Simulation summary

a-InGaZnO (In:Ga:Zn = 5:1:6), O atom (bonded to 2 In and 2 Zn; to 1 In and 2 Zn without the defect; 2.96 Å from the defect) at an O vacancy holding two H (charge 0; as two H on metals; the missing O was bonded to 2 In and 1 Ga; nearest metals Ga at 1.8 Å, In at 2.1 Å, Zn at 3.0 Å, In at 3.2 Å and Zn at 3.4 Å) / LAK on r²SCAN geometries (remark: such values missed their lab check; a learned potential made the glass; includes a lasting rearrangement of the glass) / ¹⁷O quadrupole coupling constant (C_Q): -2.49 MHz
amorphous InGaZnO4, O atom (bonded to 1 In, 1 Ga and 1 Zn; 3.62 Å from the defect) at an O vacancy holding one H (charge -1; as H on metal; the missing O was bonded to 1 In, 1 Ga and 1 Zn; nearest metals Ga at 1.4 Å, In at 1.7 Å, Zn at 2.2 Å, Zn at 3.3 Å and In at 3.5 Å) / DFT (r2SCAN) (remark: such values missed their lab check; a learned potential made the glass; metals trap two of the electrons, and in HSE06 such forms are almost never as stable as charge +1) / ¹⁷O quadrupole coupling constant (C_Q): 4.54 MHz / asymmetry parameter of the nuclear quadrupole interaction: 0.55
amorphous In-Ga-Zn oxide (In:Ga:Zn = 1:1:2), O atom (bonded to 1 In, 2 Ga and 1 Zn; 3.11 Å from the defect) at interstitial H (charge -1; as H on metal; nearest metals Zn at 1.7 Å, Zn at 1.7 Å, Ga at 2.5 Å, Zn at 3.0 Å and Ga at 3.2 Å) / DFT (r2SCAN) (remark: such values missed their lab check; a learned potential made the glass; usually not the lowest form at this charge) / ¹⁷O quadrupole coupling constant (C_Q): 3.05 MHz / asymmetry parameter of the nuclear quadrupole interaction: 0.89
amorphous ternary oxide containing gallium and zinc in a mole ratio of 5 to 1, O atom (bonded to 3 Ga; to 2 Ga without the defect; 3.59 Å from the defect) at an O vacancy holding one H (charge -1; as H on metal; the missing O was bonded to 3 Ga; nearest metals Ga at 1.6 Å, Ga at 1.8 Å, Ga at 2.1 Å, Ga at 3.4 Å and Ga at 3.4 Å) / LAK on r²SCAN geometries (remark: such values missed their lab check; a learned potential made the glass; metals trap two of the electrons, and in HSE06 such forms are almost never as stable as charge +1) / ¹⁷O quadrupole coupling constant (C_Q): 4.87 MHz
a-InGaZnO (In:Ga:Zn = 1:3:6), O atom (bonded to 1 Ga and 3 Zn; 2.95 Å from the defect) at interstitial H (charge -1; as a hydroxyl; nearest metals Zn at 2.4 Å, Zn at 2.4 Å, Zn at 2.6 Å, Ga at 2.7 Å and Ga at 2.8 Å) / DFT (r2SCAN) (remark: such values missed their lab check; a learned potential made the glass; metals trap two of the electrons, and in HSE06 such forms are almost never as stable as charge +1; includes a lasting rearrangement of the glass) / ¹⁷O quadrupole coupling constant (C_Q): 2.58 MHz / asymmetry parameter of the nuclear quadrupole interaction: 0.19
amorphous ternary oxide containing indium and gallium in a mole ratio of 2 to 1, O atom (bonded to 2 In and 1 Ga; 3.60 Å from the defect) at interstitial H (charge +1; as a hydroxyl; nearest metals Ga at 2.3 Å, Ga at 2.5 Å, In at 2.7 Å, In at 3.1 Å and In at 3.3 Å) / DFT (r2SCAN) (remark: such values missed their lab check; a learned potential made the glass; includes a lasting rearrangement of the glass) / ¹⁷O quadrupole coupling constant (C_Q): 5.93 MHz / asymmetry parameter of the nuclear quadrupole interaction: 0.26
a-InGaZnO (In:Ga:Zn = 2:2:1), O atom (bonded to 1 In, 1 Ga and 1 Zn; 2.65 Å from the defect) at interstitial H (charge -1; as H on metal; nearest metals In at 1.9 Å, In at 2.0 Å, In at 2.2 Å, Zn at 2.9 Å and Ga at 3.2 Å) / DFT (r2SCAN) (remark: such values missed their lab check; a learned potential made the glass; usually not the lowest form at this charge) / ¹⁷O quadrupole coupling constant (C_Q): 5.94 MHz / asymmetry parameter of the nuclear quadrupole interaction: 0.70
a-InGaZnO (In:Ga:Zn = 3:1:2), O atom (bonded to 4 In at 2.06 to 2.36 Å), pristine, quenched model 6 / DFT (r2SCAN) (remark: such values missed their lab check; a learned potential made the glass) / ¹⁷O quadrupole coupling constant (C_Q): 2.06 MHz / asymmetry parameter of the nuclear quadrupole interaction: 0.72
In₂O₃ in the amorphous state, O atom (bonded to 4 In at 2.15 to 2.27 Å), pristine, quenched model 3 / r²SCAN with semicore states (remark: such values missed their lab check; a learned potential made the glass) / ¹⁷O quadrupole coupling constant (C_Q): -1.70 MHz
amorphous In-Zn oxide (In:Zn = 5:1), O atom (bonded to 3 In at 2.11 to 2.18 Å), defect-free, quenched sample 1 / LAK on r²SCAN geometries (remark: such values missed their lab check; a learned potential made the glass) / ¹⁷O quadrupole coupling constant (C_Q): 3.88 MHz
a-InGaZnO (In:Ga:Zn = 10:1:1), O atom (bonded to 2 In and 1 Ga at 1.84 to 2.13 Å), pristine, quenched model 1 / DFT (r2SCAN) (remark: such values missed their lab check; a learned potential made the glass) / ¹⁷O quadrupole coupling constant (C_Q): 3.30 MHz / asymmetry parameter of the nuclear quadrupole interaction: 0.62
amorphous ternary oxide containing indium and zinc in a mole ratio of 1 to 3, O atom (bonded to 1 In and 4 Zn; to 1 In and 3 Zn without the defect; 3.82 Å from the defect) at interstitial H (charge -1; as a hydroxyl; nearest metals Zn at 2.3 Å, Zn at 2.4 Å, Zn at 2.5 Å, Zn at 2.7 Å and Zn at 2.9 Å) / HSE06 on r²SCAN geometries (remark: such values missed their lab check; a learned potential made the glass; it may ionize in a larger cell; metals trap two of the electrons, and in HSE06 such forms are almost never as stable as charge +1; includes a lasting rearrangement of the glass) / ¹⁷O quadrupole coupling constant (C_Q): -3.16 MHz